Simulation summary

formula, space group, system, method, static permittivity
Ac2SeSBr2, P-4m2, +1.5% biaxial strain in the (001) plane, PBEsol, 13.9
AtCl₂Li₃, No. 44, -, PBEsol, 5.7
Mg3PI3, Pm, -, PBEsol, 7.2
AuClCsF₂, No. 12, -, r²SCAN, 4.8